DFT results

hydroxylated monoclinic HfO2(001), with 7.6 bridging OH per nm², surface O atom (bonded to 2 Hf, and to Mg of the adsorbate; 0.7 Å below the adsorbate-free surface's top heavy atom; one of 2 alike) beside the adsorbed product of the step O-H* + MgCp2 → O-Mg(C5H5)* + CpH, coverage 0.95 per nm² by r2SCAN ΔSCF on r2SCAN+rVV10 geometries (remark: its lab check passed, but had no case like this; the product may have lower forms) => O 1s BE (vs. E_vac of the adsorbate-free surface, one-point calibration to experiment) 534.80 eV, O 1s relative binding energy (substrate line set to zero) -0.50 eV, O 1s core-level shift excluding final-state screening, relative to the same line of the substrate -0.68 eV, O 1s XPS shift due to final-state effects, measured from the substrate's own peak 0.18 eV
α-cristobalite SiO2(101) with 4.9 Q³ silanols/nm², surface O atom (bonded to Si, and to Y of the adsorbate; 0.3 Å below the adsorbate-free surface's top heavy atom) beside the adsorbed product of the step O-Y(C5H5)2* + O3 → O-Y(C5H5)(C5H5O3)* (earlier: YCp3 binds at O-H and loses Cp as CpH), adsorbate coverage of 0.61 per nm² by HSE06 ΔSCF on r2SCAN+rVV10 geometries (remark: its lab check passed, but had no case like this; the product may have lower forms) => O 1s BE (vs. E_vac of the adsorbate-free surface, one-point calibration to experiment) 536.05 eV, O 1s relative binding energy (substrate line set to zero) -1.90 eV